[LAK with a full core hole on r2SCAN geometries] amorphous Ga-Zn-O with Ga:Zn = 5:1, O atom (neighbours Ga at 1.83 Å (which has 5 O), Ga at 1.84 Å (4 O), Zn at 2.01 Å (5 O)), defect-free, quenched sample 8, 1 eV broadening, energy scale calibrated to ZnO's measured peak (remark: such values missed their lab check; a learned potential made the glass): onset of the O K-edge absorption (where the cross-section reaches 0.25 Mb) = 532.62 eV, centroid of the O K-edge absorption (over 528 to 548 eV) = 538.92 eV, peak energy of the O K-edge absorption (1st of 3 peaks) = 534.6 eV, peak energy of the O K-edge absorption (2nd of 3 peaks) = 538.2 eV, peak energy of the O K-edge absorption (3rd of 3 peaks) = 546.5 eV
[r2SCAN with half a core hole] amorphous In-Zn-O with In:Zn = 5:1, O atom (neighbours In at 2.14 Å (which has 5 O), In at 2.18 Å (6 O), In at 2.18 Å (6 O), In at 2.37 Å (6 O); 3.35 Å from the defect) at an O vacancy (charge +2; the missing O was bonded to 2 In and 1 Zn; nearest metals Zn at 2.1 Å, In at 2.5 Å, In at 2.5 Å, Zn at 2.6 Å and In at 3.4 Å), 1 eV broadening, energy scale calibrated to ZnO's measured peak (remark: such values missed their lab check; a learned potential made the glass): onset of the O K-edge absorption (where the cross-section reaches 0.25 Mb) = 531.22 eV, centroid of the O K-edge absorption (over 528 to 548 eV) = 538.33 eV, peak energy of the O K-edge absorption (1st of 3 peaks) = 533.3 eV, peak energy of the O K-edge absorption (2nd of 3 peaks) = 537.9 eV, peak energy of the O K-edge absorption (3rd of 3 peaks) = 545.9 eV
[LAK with a full core hole on r2SCAN geometries] amorphous Ga-Zn oxide (Ga:Zn = 2:1), O atom (neighbours Ga at 1.82 Å (which has 4 O), Ga at 1.94 Å (4 O), Ga at 1.95 Å (4 O); 1.69 Å from the defect) at an O vacancy (charge +2; the missing O was bonded to 2 Ga and 1 Zn; nearest metals Ga at 1.9 Å, Ga at 2.1 Å, Zn at 2.5 Å, Ga at 3.4 Å and Ga at 3.5 Å), 1 eV broadening, energy scale calibrated to ZnO's measured peak (remark: such values missed their lab check; a learned potential made the glass): onset of the O K-edge absorption (where the cross-section reaches 0.25 Mb) = 532.97 eV, centroid of the O K-edge absorption (over 528 to 548 eV) = 538.58 eV, peak energy of the O K-edge absorption (1st of 3 peaks) = 534.2 eV, peak energy of the O K-edge absorption (2nd of 3 peaks) = 536.9 eV, peak energy of the O K-edge absorption (3rd of 3 peaks) = 540.5 eV
[LAK with a full core hole on r2SCAN geometries] amorphous Ga-Zn-O with Ga:Zn = 1:1, O atom (neighbours Ga at 1.83 Å (which has 4 O), Ga at 1.86 Å (4 O), Zn at 1.91 Å (4 O)), defect-free, quenched sample 7, 1 eV broadening, energy scale calibrated to ZnO's measured peak (remark: such values missed their lab check; a learned potential made the glass): onset of the O K-edge absorption (where the cross-section reaches 0.25 Mb) = 532.86 eV, centroid of the O K-edge absorption (over 528 to 548 eV) = 538.83 eV, peak energy of the O K-edge absorption (1st of 2 peaks) = 534.9 eV, peak energy of the O K-edge absorption (2nd of 2 peaks) = 546.4 eV
[r2SCAN with half a core hole] a-In–Ga–Zn–O with cation ratio In:Ga:Zn = 3:1:1, O atom (neighbours Ga at 1.82 Å (which has 4 O), In at 2.09 Å (6 O), In at 2.09 Å (5 O)), defect-free, quenched sample 7, 1 eV broadening, energy scale calibrated to ZnO's measured peak (remark: such values missed their lab check; a learned potential made the glass): onset of the O K-edge absorption (where the cross-section reaches 0.25 Mb) = 532.00 eV, centroid of the O K-edge absorption (over 528 to 548 eV) = 538.85 eV, peak energy of the O K-edge absorption (1st of 2 peaks) = 534.0 eV, peak energy of the O K-edge absorption (2nd of 2 peaks) = 539.1 eV
[r2SCAN with half a core hole] amorphous In-Ga-O with In:Ga = 3:1, O atom (neighbours In at 2.10 Å (which has 5 O), In at 2.15 Å (6 O), In at 2.17 Å (6 O)), defect-free, quenched sample 7, 1 eV broadening, energy scale calibrated to ZnO's measured peak (remark: such values missed their lab check; a learned potential made the glass): onset of the O K-edge absorption (where the cross-section reaches 0.25 Mb) = 531.13 eV, centroid of the O K-edge absorption (over 528 to 548 eV) = 538.14 eV, peak energy of the O K-edge absorption (1st of 2 peaks) = 533.0 eV, peak energy of the O K-edge absorption (2nd of 2 peaks) = 538.5 eV
[r2SCAN with a full core hole] a-In–Ga–Zn–O with cation ratio In:Ga:Zn = 10:1:1, O atom (neighbours Ga at 1.81 Å (which has 4 O), Zn at 1.88 Å (4 O), In at 2.15 Å (5 O); 3.6 Å from the defect) at an O vacancy (charge 0; the missing O was bonded to 2 In and 1 Ga; nearest metals In at 1.7 Å, Ga at 1.8 Å, In at 2.6 Å, Zn at 3.7 Å and Ga at 3.8 Å), 1 eV broadening, energy scale calibrated to ZnO's measured peak (remark: such values missed their lab check; a learned potential made the glass): onset of the O K-edge absorption (where the cross-section reaches 0.25 Mb) = 532.14 eV, centroid of the O K-edge absorption (over 528 to 548 eV) = 538.71 eV, peak energy of the O K-edge absorption (1st of 3 peaks) = 533.9 eV, peak energy of the O K-edge absorption (2nd of 3 peaks) = 538.7 eV, peak energy of the O K-edge absorption (3rd of 3 peaks) = 543.0 eV
[r2SCAN with a full core hole] amorphous In-Ga-Zn oxide (In:Ga:Zn = 2:1:3), O atom (neighbours Ga at 1.89 Å (which has 4 O), Zn at 1.95 Å (5 O), Zn at 1.96 Å (4 O), In at 2.18 Å (6 O)), defect-free, quenched sample 4, 1 eV broadening, energy scale calibrated to ZnO's measured peak (remark: such values missed their lab check; a learned potential made the glass): onset of the O K-edge absorption (where the cross-section reaches 0.25 Mb) = 532.61 eV, centroid of the O K-edge absorption (over 528 to 548 eV) = 538.96 eV, peak energy of the O K-edge absorption (1st of 2 peaks) = 534.8 eV, peak energy of the O K-edge absorption (2nd of 2 peaks) = 537.3 eV
[LAK with a full core hole on r2SCAN geometries] a-In–Ga–Zn–O with cation ratio In:Ga:Zn = 1:3:2, O atom (neighbours Ga at 1.87 Å (which has 4 O), Zn at 2.02 Å (5 O), Zn at 2.04 Å (4 O)), defect-free, quenched sample 7, 1 eV broadening, energy scale calibrated to ZnO's measured peak (remark: such values missed their lab check; a learned potential made the glass): onset of the O K-edge absorption (where the cross-section reaches 0.25 Mb) = 531.88 eV, centroid of the O K-edge absorption (over 528 to 548 eV) = 538.67 eV, peak energy of the O K-edge absorption (1st of 6 peaks) = 533.8 eV, peak energy of the O K-edge absorption (2nd of 6 peaks) = 537.0 eV, peak energy of the O K-edge absorption (3rd of 6 peaks) = 539.2 eV, peak energy of the O K-edge absorption (4th of 6 peaks) = 541.5 eV
[LAK with a full core hole on r2SCAN geometries] a-In–Ga–Zn–O with cation ratio In:Ga:Zn = 3:1:2, O atom (neighbours Zn at 1.91 Å (which has 4 O), In at 2.04 Å (5 O), In at 2.11 Å (5 O)), defect-free, quenched sample 5, 1 eV broadening, energy scale calibrated to ZnO's measured peak (remark: such values missed their lab check; a learned potential made the glass): onset of the O K-edge absorption (where the cross-section reaches 0.25 Mb) = 531.38 eV, centroid of the O K-edge absorption (over 528 to 548 eV) = 538.49 eV, peak energy of the O K-edge absorption (1st of 3 peaks) = 532.9 eV, peak energy of the O K-edge absorption (2nd of 3 peaks) = 537.5 eV, peak energy of the O K-edge absorption (3rd of 3 peaks) = 543.1 eV
[r2SCAN with a full core hole] amorphous In-Ga-Zn oxide (In:Ga:Zn = 4:1:1), O atom (neighbours Ga at 1.83 Å (which has 4 O), Ga at 2.07 Å (5 O), In at 2.26 Å (6 O), In at 2.45 Å (6 O)), defect-free, quenched sample 6, 1 eV broadening, energy scale calibrated to ZnO's measured peak (remark: such values missed their lab check; a learned potential made the glass): onset of the O K-edge absorption (where the cross-section reaches 0.25 Mb) = 532.23 eV, centroid of the O K-edge absorption (over 528 to 548 eV) = 538.37 eV, peak energy of the O K-edge absorption (1st of 4 peaks) = 533.9 eV, peak energy of the O K-edge absorption (2nd of 4 peaks) = 535.2 eV, peak energy of the O K-edge absorption (3rd of 4 peaks) = 537.9 eV, peak energy of the O K-edge absorption (4th of 4 peaks) = 541.4 eV
[r2SCAN with a full core hole] amorphous InGaZnO₄ with a low mass density of 5.53 g cm⁻³, mean spectrum of 8 random O atoms, defect-free, quenched sample 5, 1 eV broadening, energy scale calibrated to ZnO's measured peak (remark: such values missed their lab check; a learned potential made the glass): onset of the O K-edge absorption (where the cross-section reaches 0.25 Mb) = 532.08 eV, centroid of the O K-edge absorption (over 528 to 548 eV) = 538.62 eV, peak energy of the O K-edge absorption (the only peak) = 534.3 eV
[LAK with a full core hole on r2SCAN geometries] amorphous In-Zn-O with In:Zn = 1:5, O atom (of a hydroxyl; neighbours Zn at 1.99 Å (which has 4 O), Zn at 2.04 Å (4 O), Zn at 2.10 Å (5 O); H at 0.966 Å; 0.97 Å from the defect) at interstitial H (charge +1; as a hydroxyl; nearest metals Zn at 2.3 Å, Zn at 2.4 Å, Zn at 2.4 Å, Zn at 2.5 Å and Zn at 2.9 Å), 1 eV broadening, energy scale calibrated to ZnO's measured peak (remark: such values missed their lab check; a learned potential made the glass; includes a lasting rearrangement of the glass): onset of the O K-edge absorption (where the cross-section reaches 0.25 Mb) = 533.25 eV, centroid of the O K-edge absorption (over 528 to 548 eV) = 539.53 eV, peak energy of the O K-edge absorption (1st of 5 peaks) = 535.4 eV, peak energy of the O K-edge absorption (2nd of 5 peaks) = 538.7 eV, peak energy of the O K-edge absorption (3rd of 5 peaks) = 540.2 eV, peak energy of the O K-edge absorption (4th of 5 peaks) = 543.1 eV
[r2SCAN with half a core hole] amorphous In-Zn-O with In:Zn = 2:1, O atom (of those within 4 Å) whose 1s level changes most at an O vacancy (charge +2) (remark: such values missed their lab check; a learned potential made the glass; some sites aren't minima in HSE06; some sites include a lasting rearrangement of the glass): onset of the O K-edge absorption (where the cross-section reaches 0.25 Mb, with 1 eV broadening, calibrated to ZnO's measured peak, mean over 35 sites) = 531.05 eV, onset of the O K-edge absorption (where the cross-section reaches 0.25 Mb, with 1 eV broadening, calibrated to ZnO's measured peak, lowest of 35 sites) = 530.63 eV, onset of the O K-edge absorption (where the cross-section reaches 0.25 Mb, with 1 eV broadening, calibrated to ZnO's measured peak, highest of 35 sites) = 531.76 eV, scatter (1σ) of the onset of the O K-edge absorption (over 35 sites) = 0.26 eV, onset of the O K-edge absorption (where the cross-section reaches 0.25 Mb, with 1 eV broadening, calibrated to ZnO's measured peak, mean over the 4 sites where it's bonded to 2 In and 1 Zn) = 530.96 eV, onset of the O K-edge absorption (where the cross-section reaches 0.25 Mb, with 1 eV broadening, calibrated to ZnO's measured peak, mean over the 3 sites where it's bonded to 2 In and 2 Zn) = 531.11 eV
[r2SCAN with half a core hole] amorphous In-Ga-Zn oxide (In:Ga:Zn = 1:1:2), O atom (of a hydroxyl; neighbours Zn at 1.99 Å (which has 4 O), In at 2.27 Å (6 O), In at 2.36 Å (6 O); H at 0.967 Å; 0.97 Å from the defect) at interstitial H (charge +1; as a hydroxyl; nearest metals Zn at 2.4 Å, In at 2.6 Å, In at 2.7 Å, Zn at 2.9 Å and Zn at 3.0 Å), 1 eV broadening, energy scale calibrated to ZnO's measured peak (remark: such values missed their lab check; a learned potential made the glass): onset of the O K-edge absorption (where the cross-section reaches 0.25 Mb) = 533.44 eV, centroid of the O K-edge absorption (over 528 to 548 eV) = 539.96 eV, peak energy of the O K-edge absorption (1st of 4 peaks) = 535.6 eV, peak energy of the O K-edge absorption (2nd of 4 peaks) = 540.0 eV, peak energy of the O K-edge absorption (3rd of 4 peaks) = 542.3 eV, peak energy of the O K-edge absorption (4th of 4 peaks) = 546.2 eV
[LAK with a full core hole on r2SCAN geometries] a-In–Ga–Zn–O with cation ratio In:Ga:Zn = 2:2:1, O atom (neighbours Ga at 1.85 Å (which has 4 O), Ga at 1.91 Å (5 O), In at 2.27 Å (6 O)), defect-free, quenched sample 5, 1 eV broadening, energy scale calibrated to ZnO's measured peak (remark: such values missed their lab check; a learned potential made the glass): onset of the O K-edge absorption (where the cross-section reaches 0.25 Mb) = 532.52 eV, centroid of the O K-edge absorption (over 528 to 548 eV) = 538.41 eV, peak energy of the O K-edge absorption (1st of 4 peaks) = 534.5 eV, peak energy of the O K-edge absorption (2nd of 4 peaks) = 536.3 eV, peak energy of the O K-edge absorption (3rd of 4 peaks) = 540.5 eV, peak energy of the O K-edge absorption (4th of 4 peaks) = 543.7 eV
[r2SCAN with a full core hole] a-In–Ga–Zn–O with cation ratio In:Ga:Zn = 2:3:1, O atom (neighbours Ga at 1.84 Å (which has 4 O), Ga at 2.06 Å (5 O), In at 2.08 Å (4 O)), defect-free, quenched sample 7, 1 eV broadening, energy scale calibrated to ZnO's measured peak (remark: such values missed their lab check; a learned potential made the glass): onset of the O K-edge absorption (where the cross-section reaches 0.25 Mb) = 531.87 eV, centroid of the O K-edge absorption (over 528 to 548 eV) = 538.72 eV, peak energy of the O K-edge absorption (1st of 4 peaks) = 533.7 eV, peak energy of the O K-edge absorption (2nd of 4 peaks) = 537.1 eV, peak energy of the O K-edge absorption (3rd of 4 peaks) = 544.3 eV, peak energy of the O K-edge absorption (4th of 4 peaks) = 546.5 eV
[r2SCAN with half a core hole] amorphous In-Zn-O with In:Zn = 1:3, O atom (neighbours Zn at 1.95 Å (which has 4 O), Zn at 2.12 Å (4 O), In at 2.19 Å (5 O), In at 2.35 Å (6 O); 2.2 Å from the defect) at an O vacancy (charge +2; the missing O was bonded to 1 In and 4 Zn; nearest metals Zn at 2.0 Å, Zn at 2.1 Å, Zn at 2.3 Å, In at 2.4 Å and Zn at 3.0 Å), 1 eV broadening, energy scale calibrated to ZnO's measured peak (remark: such values missed their lab check; a learned potential made the glass; includes a lasting rearrangement of the glass): onset of the O K-edge absorption (where the cross-section reaches 0.25 Mb) = 531.36 eV, centroid of the O K-edge absorption (over 528 to 548 eV) = 538.21 eV, peak energy of the O K-edge absorption (1st of 2 peaks) = 533.6 eV, peak energy of the O K-edge absorption (2nd of 2 peaks) = 536.2 eV
[LAK with a full core hole on r2SCAN geometries] a-In–Ga–Zn–O with cation ratio In:Ga:Zn = 1:2:1, O atom (of a hydroxyl; neighbours Ga at 1.87 Å (which has 4 O), Ga at 1.89 Å (5 O); H at 1.016 Å; 1.02 Å from the defect) at interstitial H (charge +1; as a hydroxyl; nearest metals Ga at 2.3 Å, Ga at 2.6 Å, In at 2.7 Å, Ga at 2.8 Å and In at 3.0 Å), 1 eV broadening, energy scale calibrated to ZnO's measured peak (remark: such values missed their lab check; a learned potential made the glass): onset of the O K-edge absorption (where the cross-section reaches 0.25 Mb) = 534.45 eV, centroid of the O K-edge absorption (over 528 to 548 eV) = 540.02 eV, peak energy of the O K-edge absorption (1st of 3 peaks) = 538.1 eV, peak energy of the O K-edge absorption (2nd of 3 peaks) = 539.9 eV, peak energy of the O K-edge absorption (3rd of 3 peaks) = 547.3 eV
[LAK with a full core hole on r2SCAN geometries] amorphous Ga-Zn-O with Ga:Zn = 1:5, O atom (neighbours Ga at 1.85 Å (which has 4 O), Zn at 1.98 Å (4 O), Zn at 1.98 Å (4 O), Zn at 2.33 Å (5 O)), defect-free, quenched sample 7, 1 eV broadening, energy scale calibrated to ZnO's measured peak (remark: such values missed their lab check; a learned potential made the glass): onset of the O K-edge absorption (where the cross-section reaches 0.25 Mb) = 532.21 eV, centroid of the O K-edge absorption (over 528 to 548 eV) = 538.48 eV, peak energy of the O K-edge absorption (1st of 2 peaks) = 535.5 eV, peak energy of the O K-edge absorption (2nd of 2 peaks) = 544.8 eV
[r2SCAN with a full core hole] amorphous In-Ga-O with In:Ga = 2:1, O atom (neighbours Ga at 1.85 Å (which has 5 O), Ga at 2.05 Å (5 O), In at 2.18 Å (6 O), In at 2.29 Å (7 O)), defect-free, quenched sample 4, 1 eV broadening, energy scale calibrated to ZnO's measured peak (remark: such values missed their lab check; a learned potential made the glass): onset of the O K-edge absorption (where the cross-section reaches 0.25 Mb) = 532.24 eV, centroid of the O K-edge absorption (over 528 to 548 eV) = 538.50 eV, peak energy of the O K-edge absorption (1st of 2 peaks) = 533.9 eV, peak energy of the O K-edge absorption (2nd of 2 peaks) = 538.1 eV
[r2SCAN with half a core hole] a-In–Ga–Zn–O with cation ratio In:Ga:Zn = 1:3:6, O atom (neighbours Ga at 1.79 Å (which has 4 O), Zn at 1.91 Å (4 O), Zn at 1.94 Å (4 O)), defect-free, quenched sample 6, 1 eV broadening, energy scale calibrated to ZnO's measured peak (remark: such values missed their lab check; a learned potential made the glass): onset of the O K-edge absorption (where the cross-section reaches 0.25 Mb) = 532.06 eV, centroid of the O K-edge absorption (over 528 to 548 eV) = 539.05 eV, peak energy of the O K-edge absorption (the only peak) = 536.7 eV
[r2SCAN with half a core hole] amorphous In-Ga oxide (In:Ga = 1:5), mean spectrum of 8 random O atoms, defect-free, quenched sample 5, 1 eV broadening, energy scale calibrated to ZnO's measured peak (remark: such values missed their lab check; a learned potential made the glass): onset of the O K-edge absorption (where the cross-section reaches 0.25 Mb) = 532.78 eV, centroid of the O K-edge absorption (over 528 to 548 eV) = 539.29 eV, peak energy of the O K-edge absorption (1st of 2 peaks) = 534.9 eV, peak energy of the O K-edge absorption (2nd of 2 peaks) = 537.9 eV
[r2SCAN with half a core hole] a-In–Ga–Zn–O with cation ratio In:Ga:Zn = 3:2:1, O atom (neighbours Zn at 1.91 Å (which has 4 O), In at 2.16 Å (5 O), In at 2.24 Å (6 O), In at 2.33 Å (6 O)), defect-free, quenched sample 2, 1 eV broadening, energy scale calibrated to ZnO's measured peak (remark: such values missed their lab check; a learned potential made the glass): onset of the O K-edge absorption (where the cross-section reaches 0.25 Mb) = 531.89 eV, centroid of the O K-edge absorption (over 528 to 548 eV) = 538.44 eV, peak energy of the O K-edge absorption (1st of 3 peaks) = 533.9 eV, peak energy of the O K-edge absorption (2nd of 3 peaks) = 538.1 eV, peak energy of the O K-edge absorption (3rd of 3 peaks) = 543.5 eV